| Compound | Functional | Remark | Result | measured |
|---|---|---|---|---|
| R-3m RbHoS2(0001) on P63mc CdS(0001)A, fit 2 | r2SCAN+rVV10 with HSE06 band edges | 4f levels left out | valence band offset (RbHoS2 relative to CdS) 2.01 eV; conduction band offset (RbHoS2 relative to CdS) 2.97 eV | - |
| GaS(0001)/SnTe(110) heterostructure, fit 2 | r2SCAN+rVV10 with HSE06 band edges | - | valence band offset (GaS relative to SnTe) -1.72 eV; conduction band offset (GaS relative to SnTe) 0.298 eV | - |
| InP(100)/PbZrO3(001) heterostructure | r2SCAN+rVV10 with HSE06 band edges | - | valence band offset (InP relative to PbZrO3) 1.08 eV; conduction band offset (InP relative to PbZrO3) -1.07 eV | - |
| P63/mmc BaAgSb(0001) on R-3m KDyS2(0001), fit 2 | r2SCAN+rVV10 with HSE06 band edges | 4f levels left out | valence band offset (BaAgSb relative to KDyS2) 2.87 eV; conduction band offset (BaAgSb relative to KDyS2) 0.0670 eV | - |
| ScAl3N4(010) [wurtzite (11-20)]/InGaN2(010) [wurtzite (10-10)] heterostructure | r2SCAN+rVV10 with HSE06 band edges | - | valence band offset (ScAl3N4 relative to InGaN2) -0.674 eV; conduction band offset (ScAl3N4 relative to InGaN2) 2.77 eV | - |
| TiO2(100) [P4_2/mnm]/Gd2O3(110) heterostructure | r2SCAN+rVV10 with HSE06 band edges | 4f levels left out | valence band offset (TiO2 relative to Gd2O3) 0.114 eV; conduction band offset (TiO2 relative to Gd2O3) -1.90 eV | - |
| BeTe(110)/Ba2PbO4(001) heterostructure | r2SCAN+rVV10 with HSE06 band edges | - | valence band offset (BeTe relative to Ba2PbO4) 1.51 eV; conduction band offset (BeTe relative to Ba2PbO4) 1.49 eV | - |
| YScO3(001)/CuInSe2(110) heterostructure | r2SCAN+rVV10 with HSE06 band edges | - | valence band offset (YScO3 relative to CuInSe2) -2.26 eV; conduction band offset (YScO3 relative to CuInSe2) 3.30 eV | - |
| Si3Ge(112) [diamond structure (110)]/La4O4Se3(110) heterostructure | r2SCAN+rVV10 with HSE06 band edges | - | valence band offset (Si3Ge relative to La4O4Se3) 1.48 eV; conduction band offset (Si3Ge relative to La4O4Se3) 0.0801 eV | - |
| C2/m GaTe(20-1) on R-3m SrZrN2(10-14) | r2SCAN+rVV10 with HSE06 band edges | - | valence band offset (GaTe relative to SrZrN2) -0.929 eV; conduction band offset (GaTe relative to SrZrN2) -0.426 eV | - |
| SrGeTeO6(11-20)/LiCoO2(10-14) heterostructure, fit 2 | r2SCAN+rVV10 with HSE06 band edges | - | valence band offset (SrGeTeO6 relative to LiCoO2) -1.93 eV; conduction band offset (SrGeTeO6 relative to LiCoO2) -0.935 eV | - |
| Fm-3m PbSe(110) on Fd-3m Si(110), fit 2 | r2SCAN+rVV10 with HSE06 band edges | - | valence band offset (PbSe relative to Si) -0.0805 eV; conduction band offset (PbSe relative to Si) -0.886 eV | - |
| CsAgO(110)/ZnSe(110) heterostructure | r2SCAN+rVV10 with HSE06 band edges | - | valence band offset (CsAgO relative to ZnSe) 0.960 eV; conduction band offset (CsAgO relative to ZnSe) 1.35 eV | - |
| BaF2(110)/Si3Ge(112) [diamond structure (110)] heterostructure | r2SCAN+rVV10 with HSE06 band edges | - | valence band offset (BaF2 relative to Si3Ge) -5.77 eV; conduction band offset (BaF2 relative to Si3Ge) 2.24 eV | - |
| PdS(101)/SrTiO3(110) heterostructure, fit 2 | r2SCAN+rVV10 with HSE06 band edges | - | valence band offset (PdS relative to SrTiO3) 2.12 eV; conduction band offset (PdS relative to SrTiO3) -0.333 eV | - |
| ScNbO4(010)/monoclinic HfZrO4(001) [ferroelectric hafnia (100)] heterostructure | r2SCAN+rVV10 with HSE06 band edges | - | valence band offset (ScNbO4 relative to HfZrO4) 0.0834 eV; conduction band offset (ScNbO4 relative to HfZrO4) -0.500 eV | - |
| hexagonal MoS2(0001)/CdTe(111)B heterostructure | r2SCAN+rVV10 with HSE06 band edges | - | valence band offset (MoS2 relative to CdTe) -0.576 eV; conduction band offset (MoS2 relative to CdTe) -0.421 eV | - |
| Ge(110)/AlP(110) heterostructure | r2SCAN+rVV10 with HSE06 band edges | - | valence band offset (Ge relative to AlP) 1.96 eV; conduction band offset (Ge relative to AlP) 0.362 eV | - |
| InSb(100)/BPO4(100) heterostructure | r2SCAN+rVV10 with HSE06 band edges | - | valence band offset (InSb relative to BPO4) 7.83 eV; conduction band offset (InSb relative to BPO4) -1.72 eV | - |
| TiS3(001)/InNbO4(010) heterostructure | r2SCAN+rVV10 with HSE06 band edges | - | valence band offset (TiS3 relative to InNbO4) 1.62 eV; conduction band offset (TiS3 relative to InNbO4) -2.16 eV | - |
| Sr3SiO5(110)/Si2N2O(110) heterostructure | r2SCAN+rVV10 with HSE06 band edges | - | valence band offset (Sr3SiO5 relative to Si2N2O) 1.18 eV; conduction band offset (Sr3SiO5 relative to Si2N2O) 0.145 eV | - |
| CuInS2(101)/FeAs2(001) heterostructure | r2SCAN+rVV10 with HSE06 band edges | - | valence band offset (CuInS2 relative to FeAs2) -0.167 eV; conduction band offset (CuInS2 relative to FeAs2) -0.303 eV | - |
| CuInSe2(110)/CuInS2(110) heterostructure | r2SCAN+rVV10 with HSE06 band edges | - | valence band offset (CuInSe2 relative to CuInS2) 0.296 eV; conduction band offset (CuInSe2 relative to CuInS2) -0.151 eV | the interface of CuInS2 with CuInSe2 (chalcopyrite): valence band offset = 0.87 eV (in size, XPS) |
| AlP(110)/SrHCl(101) heterostructure | r2SCAN+rVV10 with HSE06 band edges | - | valence band offset (AlP relative to SrHCl) 1.59 eV; conduction band offset (AlP relative to SrHCl) -1.19 eV | - |
| MgO(100)/BaAgP(10-10) heterostructure | r2SCAN+rVV10 with HSE06 band edges | - | valence band offset (MgO relative to BaAgP) -3.15 eV; conduction band offset (MgO relative to BaAgP) 2.81 eV | - |
| HfO2(010) [Pbca]/GaP(110) heterostructure | r2SCAN+rVV10 with HSE06 band edges | - | valence band offset (HfO2 relative to GaP) -3.53 eV; conduction band offset (HfO2 relative to GaP) 0.263 eV | - |
| ZnTe(100)/GaTe(20-1) heterostructure | r2SCAN+rVV10 with HSE06 band edges | - | valence band offset (ZnTe relative to GaTe) 0.405 eV; conduction band offset (ZnTe relative to GaTe) 0.789 eV | - |
| La2O2S(01-11)/RbHoSe2(10-11) heterostructure | r2SCAN+rVV10 with HSE06 band edges | 4f levels left out | valence band offset (La2O2S relative to RbHoSe2) -1.03 eV; conduction band offset (La2O2S relative to RbHoSe2) 0.484 eV | - |
| cubic ZrO2(110)/ZnTe(110) heterostructure | r2SCAN+rVV10 with HSE06 band edges | - | valence band offset (ZrO2 relative to ZnTe) -2.77 eV; conduction band offset (ZrO2 relative to ZnTe) 0.187 eV | - |
| trigonal SiO2(10-10)/Ar(110) heterostructure | r2SCAN+rVV10 with HSE06 band edges | - | valence band offset (SiO2 relative to Ar) 1.14 eV; conduction band offset (SiO2 relative to Ar) -1.41 eV | - |
| MnO2(110)/TiO2(110) [P4_2/mnm] heterostructure, fit 2 | r2SCAN+rVV10 with HSE06 band edges | - | valence band offset (MnO2 relative to TiO2) 0.259 eV; conduction band offset (MnO2 relative to TiO2) -1.34 eV | - |
| Fddd Ag2SO4(111) on P42/mnm MgF2(100) | r2SCAN+rVV10 with HSE06 band edges | - | valence band offset (Ag2SO4 relative to MgF2) 4.40 eV; conduction band offset (Ag2SO4 relative to MgF2) -2.07 eV | - |